Calculated properties

Formula; Symmetry; System; Theory; Result
LaPt5 intermetallic; P6/mmm; (10-11) facet; the study of adsorption in the RPA (on RPBE's orbitals and structures); energy of CO on one atom less that at its best other site, in the RPA 0.01 eV
zirconium molybdenum carbide (Zr2Mo2C3); C2/m; (31-1) facet, sites: 2; the study of adsorption in the RPA (on RPBE's orbitals and structures); energy of CO on one atom less that at its best other site, in the RPA 0.08 eV
ZrIrZn intermetallic; Cmcm; (130) facet; the study of adsorption in the RPA (on RPBE's orbitals and structures); "energy of CO on one atom less that at its best other site, in the RPA 0.01 eV; energy of H on one atom less that at its best other site, in the RPA 0.13 eV"
nickel boride (Ni2B); I4/mcm; (101) facet; the study of adsorption in the RPA (on RPBE's orbitals and structures); energy of CO on one atom less that at its best other site, in the RPA -0.26 eV
V4Pd2C3; R-3m; (0001) surface; the study of adsorption in the RPA (on RPBE's orbitals and structures); energy of CO on one atom less that at its best other site, in the RPA -0.09 eV
titanium gallium nitride (Ti3Ga2N2); P-3m1; (0001) facet, sites: 2; the study of adsorption in the RPA (on RPBE's orbitals and structures); energy of CO on one atom less that at its best other site, in the RPA -0.09 eV
tantalum niobium nitride (Ta2NbN3); P-62m; (10-10) facet; the study of adsorption in the RPA (on RPBE's orbitals and structures); energy of CO on one atom less that at its best other site, in the RPA -0.18 eV
TiW2Au intermetallic; P4/nmm; (001) facet, sites: 2; the study of adsorption in the RPA (on RPBE's orbitals and structures); energy of CO on one atom less that at its best other site, in the RPA -0.15 eV
TaNiPd4Au4; Cmmm; (010) surface, sites: 2; the study of adsorption in the RPA (on RPBE's orbitals and structures); energy of CO on one atom less that at its best other site, in the RPA -0.24 eV
TiMoGa6 intermetallic; Cmcm; (010) facet; the study of adsorption in the RPA (on RPBE's orbitals and structures); energy of CO on one atom less that at its best other site, in the RPA -0.35 eV
ScRh5 intermetallic; Cmmm; (131) facet; the study of adsorption in the RPA (on RPBE's orbitals and structures); energy of CO on one atom less that at its best other site, in the RPA -0.02 eV
Pt2Cu5 intermetallic; C2/m; (31-1) facet; the study of adsorption in the RPA (on RPBE's orbitals and structures); "energy of CO on one atom less that at its best other site, in the RPA -0.29 eV; energy of H on one atom less that at its best other site, in the RPA 0.07 eV"
zirconium gallium nitride (Zr3Ga2N2); R-3m; (0001) facet, sites: 2; the study of adsorption in the RPA (on RPBE's orbitals and structures); energy of CO on one atom less that at its best other site, in the RPA -0.14 eV
niobium gold carbide (Nb2Au2C); P-3m1; (0001) facet, sites: 2; the study of adsorption in the RPA (on RPBE's orbitals and structures); energy of CO on one atom less that at its best other site, in the RPA -0.39 eV
zirconium tantalum carbide (ZrTa2C2); R-3m; (0001) facet, sites: 2; the study of adsorption in the RPA (on RPBE's orbitals and structures); energy of CO on one atom less that at its best other site, in the RPA 0.64 eV
Ru2TiAl intermetallic; I4/mmm; (001) facet; the study of adsorption in the RPA (on RPBE's orbitals and structures); energy of CO on one atom less that at its best other site, in the RPA 0.05 eV